Calculated properties

wurtzite GaN, complex of an As atom occupying a N lattice site and a Cd atom occupying a Ga lattice site (AsN–CdGa), charge 0, spin 1/2, about Cs symmetry, nucleus: Ga with 4 N at 1.93 to 1.95 Å, 4.93 Å from the atom with the most spin, mean of 2 alike; HSE06 (remark: the isotropic part lacks core polarization); smallest-magnitude principal value of the ⁶⁹Ga hyperfine tensor 11.6 MHz; intermediate-magnitude principal value of the ⁶⁹Ga hyperfine tensor 11.8 MHz; principal value of A(⁶⁹Ga) with the greatest magnitude 18.7 MHz